First-principles data

We ran r2SCAN+rVV10 on the etch step HF(g) → F (on 1 Al) + H (on 1 Al and 2 Ru) (HF breaking its H-F bond) on clean (110) surface of RuAl (lateral cell area of 1.00 nm²) (remark: r2SCAN+rVV10's magnetism here may be an artefact) and found that its F-H separation at the saddle point (bond broken in the reaction) is 1.08 Å and its ω_imag at the TS, lower bound on its absolute value is 360 cm^-1.

We ran r2SCAN+rVV10 on the etch step HF(g) → F (on 1 Ti) + H (on 1 O) (HF splitting its H-F bond, starting over Ti and O) on hydroxylated anatase TiO₂(001) with 4.7 μ1-OH per nm² (lateral cell area of 1.28 nm²) and found that its F-H separation at the saddle point (bond broken in the reaction) is 1.16 Å and its ω_imag at the TS, lower bound on its absolute value is 542 cm^-1.

We ran r2SCAN+rVV10 on the etch step HF(g) → F (on 3 Co) + H (on 3 Co) (HF breaking its H-F bond) on clean Co(0001) surface (lateral cell area of 0.84 nm²) and found that its F-H separation at the saddle point (bond broken in the reaction) is 1.34 Å and its ω_imag at the TS, lower bound on its absolute value is 1053 cm^-1.

We ran r2SCAN+rVV10 on the etch step HF(g) → F (on 3 Rh) + H (on 3 Rh) (HF breaking its H-F bond) on clean Rh(111) surface (lateral cell area of 0.99 nm²) (remark: r2SCAN+rVV10's magnetism here may be an artefact) and found that its F-H separation at the saddle point (bond broken in the reaction) is 1.40 Å and its ω_imag at the TS, lower bound on its absolute value is 657 cm^-1.

When the reaction F* + H* → HF(g) (recombinative desorption) at two bonded surface atoms (Si-F and Si-H) on otherwise H-terminated Si(110) (1.25 nm² slab cell) is calculated with r2SCAN+rVV10, the R(F-H) in the transition-state geometry, new bond is 1.06 Å, the TS bond length of the Si–H bond that is cleaved is 2.04 Å, the TS bond length of the Si–F bond that is cleaved is 1.97 Å and the νi(TS), lower bound is 386 cm^-1.